First-principles data

PET-MAD-S 1.6 (machine-learned potential) predicts that a neutral K-on-Tl antisite in KTlS [P21/m] (36-atom cell, from the pure elements) has a formation enthalpy of -0.89 eV.